DFT results

Q: What does r2SCAN+rVV10 give for K5AgCl6 in C2/m?
A: The calculated minimum direct band gap is 3.93 eV.